DFT results

Formula & Space group & Case & Functional & Remark & Formation energy [eV] \\
\hline
In$_2$Al$_5$Sb$_7$ & No. 119 & V$_{\mathrm{Sb}}$[0] (site 4 of 4), pure-element reservoirs, 28-atom supercell & DFT-PBEsol & - & 2.84 \\
Hf$_4$ZrTiN$_6$ & No. 143 & Zr$_{\mathrm{Hf}}$[0] (site 2 of 2), pure-element reservoirs, 36-atom supercell & r²SCAN+SOC & doubtful: it includes the strain energy of another functional's geometry & -0.04 \\
Ga$_8$P$_3$As$_2$Sb$_3$ & No. 156 & Ga$_{\mathrm{Sb}}$[0] (site 3 of 3), pure-element reservoirs, 48-atom supercell & DFT-PBEsol & doubtful & 0.49 \\
Ti$_{12}$InSn$_3$ & No. 47 & V$_{\mathrm{Ti}}$[0] (site 4 of 5), pure-element reservoirs, 32-atom supercell & hybrid DFT (HSE06) & doubtful: it includes the strain energy of another functional's geometry & 1.55 \\